Computed values

compound	system	theory	remark	charge state of lowest formation energy over the whole Si band gap [e]
interstitial O atom near the interface of a Si4O5N2 layer on Si(001)	distance to interface 1 = 0.1 Å, in a-Si4O5N2, CN(Si) = 2 at q = 0, CN(Si) = 2 at q = -2	DFT-HSE06	one site in one model; shallow levels aren't counted	0.00
O dangling bond, one Si back-bond, near the SiO2/Si(111) interface	4.2 Å into the a-SiO2 from interface 1	TASK	one site in one model; shallow levels aren't counted; the defect moves or rebonds away from this site; its rebonding leaves an atom further out short of a bond	0.00